Computed values

| Compound | Method | Remark | Clamped-ion relative permittivity | Static relative permittivity |
|---|---|---|---|---|
| 53ZrO2·47SiO2 glass | r2SCAN+rVV10 | a learned potential made the glass | 3.29 | 11.8 |
| amorphous Ge31S50Se19 | r2SCAN+rVV10 | a learned potential made the glass | 4.64 | 6.32 |